DFT results

- TiP2O7 (P21/c): r2SCAN shifted to the HSE06 gap refractive index at 589 nm (along b) 1.80, refractive index at 589 nm (nearly perpendicular to the ab plane) 1.80, refractive index at 589 nm (at 5° from a) 1.85
- LaSAt (R-3m): r2SCAN shifted to the HSE06 gap + spin-orbit coupling refractive index at 589 nm (across c) 2.49, refractive index at 589 nm (along c) 2.45
- AlTeI (C2/m): r2SCAN+rVV10 shifted to the HSE06 gap refractive index at 589 nm (at 58° from a) 2.36, refractive index at 589 nm (at 31° from c) 2.48, refractive index at 589 nm (along b) 2.50
- BaZrTe3 (Pnma): r2SCAN+rVV10 shifted to the HSE06 gap refractive index at 589 nm (along a) 3.47, refractive index at 589 nm (along b) 4.74, refractive index at 589 nm (along c) 3.69
- BiLi2SbTe4 (P2/m): r2SCAN shifted to the HSE06 gap + spin-orbit coupling refractive index at 589 nm (along b) 5.30, refractive index at 589 nm (at 9° from c) 5.42, refractive index at 589 nm (nearly perpendicular to the bc plane) 5.79
- CsBr2F11 (I4/mcm): r2SCAN shifted to the HSE06 gap refractive index at 589 nm (across c) 1.63, refractive index at 589 nm (along c) 1.59
- AlCl2F (Immm): r2SCAN+rVV10 shifted to the HSE06 gap refractive index at 589 nm (along a) 1.77, refractive index at 589 nm (along b) 1.61, refractive index at 589 nm (along c) 1.74
- NbTl2Br4F2 (I4/mmm): r2SCAN+rVV10 shifted to the HSE06 gap refractive index at 589 nm (across c) 2.21, refractive index at 589 nm (along c) 2.10
- Na2Hg2IrO6 (C2/m): r2SCAN shifted to the HSE06 gap refractive index at 589 nm (at 18° from b) 2.35, refractive index at 589 nm (at 18° from a) 2.54, refractive index at 589 nm (along c) 4.45
- C8H8N2OS (P-1): r2SCAN+rVV10 shifted to the HSE06 gap refractive index at 589 nm (at 32° from a) 1.60, refractive index at 589 nm (at 44° from b) 1.96, refractive index at 589 nm (at 46° from b) 2.37
- Li2TaNbRu2Si2 (P-4m2): r2SCAN shifted to the HSE06 gap refractive index at 589 nm (across c) 6.10, refractive index at 589 nm (along c) 6.18
- NiCdBaF6 (P-31c): r2SCAN+U shifted to the HSE06 gap refractive index at 589 nm (across c) 1.51, refractive index at 589 nm (along c) 1.50
- OsScH5 (Cmcm): r2SCAN shifted to the HSE06 gap refractive index at 589 nm (along a) 3.21, refractive index at 589 nm (along b) 3.21, refractive index at 589 nm (along c) 3.95
- NaPuO5As (C2/c): r2SCAN shifted to the HSE06 gap refractive index at 589 nm (perpendicular to the bc plane) 1.74, refractive index at 589 nm (along b) 1.78, refractive index at 589 nm (along c) 2.12
- ScCdCsF6 (Imma): r2SCAN shifted to the HSE06 gap refractive index at 589 nm (along a) 1.48, refractive index at 589 nm (along b) 1.47, refractive index at 589 nm (along c) 1.48
- troilite (iron(II) sulfide) (P-62c): r2SCAN shifted to the HSE06 gap refractive index at 589 nm (across c) 4.23, refractive index at 589 nm (along c) 4.08